DFT results

Q: What does RPBE-D3//r2SCAN+rVV10 give for atomic N adsorbed on GaN(10-10), with one F on each top Ga and one H on each top N (coverage 1.01 per nm², reacted: NH (with H from the surface, on Ga and N)) (remark: not checked against measurements; other products may be lower)?
A: The energy of reactive adsorption from the gas phase, negative for exothermic adsorption is -1.98 eV.

Q: What does rev-vdW-DF2//r2SCAN+rVV10 give for O3 at the mono-H-terminated Ge(110) surface, one H per topmost Ge (coverage 0.74 per nm², reacted: split into O2 (on Ge) and O (on Ge), 1 O-O bond opened) (remark: not checked against measurements; other products may be lower)?
A: The energy of reactive adsorption from the gas phase, negative for exothermic adsorption is -4.23 eV.

Task: estimate the r2SCAN+rVV10 result for atomic N adsorbed on hydroxylated MgO(111), with 13.1 bridging OH per nm² (coverage 1.09 per nm², reacted: NH (with H from the surface, on O)) (remark: not checked against measurements; other products may be lower).
Answer: energy of reactive adsorption from the gas phase, negative for exothermic adsorption -2.10 eV

Task: estimate the rev-vdW-DF2//r2SCAN+rVV10 result for HCOOH on clean hexagonal La2O3(0001) (coverage 0.83 per nm², reacted: split into CHO2 (on La) and H (on O), 1 O-H bond opened) (remark: other products may be lower).
Answer: energy of reactive adsorption from the gas phase, negative for exothermic adsorption -1.67 eV

Q: What does RPBE-D3//r2SCAN+rVV10 give for NF3 on amorphous HfO2 bearing 6.7 nm⁻² F (coverage 0.84 per nm², reacted: split into NO (with O from the surface, unbound) and 3 × F (on Hf), 3 F-N bonds opened) (remark: not checked against measurements; one small patch, and a learned potential made the glass; the surface is metastable, as it has a lower form; other products may be lower)?
A: The energy of reactive adsorption from the gas phase, negative for exothermic adsorption is -4.56 eV.

Q: What does HSE06-D3//r2SCAN+rVV10 give for AlMe2(OiPr) adsorbed on Si(111), with one Cl on each top Si atom (coverage 0.87 per nm², reacted: split into AlC4H10OCl (with Cl from the surface, unbound) and CH3 (on Si), 1 Al-C bond opened) (remark: not checked against measurements; counts from the monomer, though the vapour can be largely dimers; other products may be lower)?
A: The energy of reactive adsorption from the gas phase, negative for exothermic adsorption is -1.52 eV.

Task: estimate the rev-vdW-DF2//r2SCAN+rVV10 result for Zr(NMe2)4 adsorbed on hydroxylated β-Ga2O3(010), with 5.8 terminal OH and 5.8 bridging OH per nm² (coverage 0.73 per nm², reacted: ZrC8H26N4 (with H2 from the surface, on O)) (remark: not checked against measurements; other products may be lower).
Answer: energy of reactive adsorption from the gas phase, negative for exothermic adsorption -2.96 eV

Q: What does r2SCAN+rVV10 give for the O3 adsorption complex on clean Re(0001) (coverage 0.95 per nm², reacted: split into 3 × O (on Re), 2 O-O bonds opened) (remark: this method missed its lab check; other products may be lower)?
A: The energy of reactive adsorption from the gas phase, negative for exothermic adsorption is -13.08 eV.

Task: estimate the RPBE-D3//r2SCAN+rVV10 result for NF3* on bixbyite In2O3(111) fluorinated with 3.4 bridging F per nm² (coverage 0.56 per nm², reacted: split into NO (with O from the surface, unbound) and 3 × F (on In), 3 F-N bonds opened) (remark: not checked against measurements; other products may be lower).
Answer: energy of reactive adsorption from the gas phase, negative for exothermic adsorption -4.02 eV

Task: estimate the RPBE-D3//r2SCAN+rVV10 result for O3 adsorbed on low-cristobalite SiO2(101) with a surface NH2 density of 4.9 nm⁻² (coverage 0.61 per nm², reacted: split into NOH2 (with NH2 from the surface, unbound) and O2 (on Si), 1 O-O bond opened) (remark: not checked against measurements; the surface is metastable, as it has a lower form; other products may be lower).
Answer: energy of reactive adsorption from the gas phase, negative for exothermic adsorption -0.98 eV

Task: estimate the rev-vdW-DF2//r2SCAN+rVV10 result for SiMe4 adsorbed on chlorinated rutile TiO2(110), with 2.6 terminal Cl and 2.6 bridging Cl per nm² (coverage 0.87 per nm², reacted: split into SiC2H6 (on Cl and O) and C2H6 (unbound), 2 Si-C bonds opened and 1 C-C bond formed) (remark: not checked against measurements; depends on the slab's thickness; other products may be lower).
Answer: energy of reactive adsorption from the gas phase, negative for exothermic adsorption -1.29 eV

Q: What does HSE06-D3//r2SCAN+rVV10 give for SiH2(NEt2)2 adsorbed on bare Cu2O(111) (coverage 0.81 per nm², reacted: split into SiC8H21N2 (on Cu and O) and H (on Cu), 1 Si-H bond opened) (remark: not checked against measurements; other products may be lower)?
A: The energy of reactive adsorption from the gas phase, negative for exothermic adsorption is -3.61 eV.

Task: estimate the rev-vdW-DF2 result for XeF2 adsorbed on bare Al(111) (coverage 0.91 per nm², reacted: split into Xe (unbound) and 2 × F (on Al), 2 Xe-F bonds opened) (remark: the same calculation in r2SCAN+rVV10 missed its lab check).
Answer: energy of reactive adsorption from the gas phase, negative for exothermic adsorption -6.93 eV

Task: estimate the rev-vdW-DF2//r2SCAN+rVV10 result for NF3* on bixbyite Y2O3(111) fluorinated with 3.1 bridging F per nm² (coverage 0.52 per nm², reacted: split into NO (with O from the surface, on O and Y) and 3 × F (on Y), 3 F-N bonds opened) (remark: not checked against measurements; other products may be lower).
Answer: energy of reactive adsorption from the gas phase, negative for exothermic adsorption -6.45 eV

Task: estimate the ωB97M-V//r2SCAN+rVV10 result for the β-Si3N4(10-10) surface bearing 4.5 NH2 and 4.5 NH per nm², with adsorbed OH (coverage 0.76 per nm², reacted: OH2 (with H from the surface, unbound)) (remark: not checked against measurements; other products may be lower).
Answer: energy of reactive adsorption from the gas phase, negative for exothermic adsorption -1.17 eV

Q: What does rev-vdW-DF2 give for F2 adsorbed on the W(110)(2×1)-O surface with O in threefold hollows at 1/2 ML (coverage 0.88 per nm², reacted: split into 2 × F (on W), 1 F-F bond opened) (remark: not checked against measurements)?
A: The energy of reactive adsorption from the gas phase, negative for exothermic adsorption is -7.55 eV.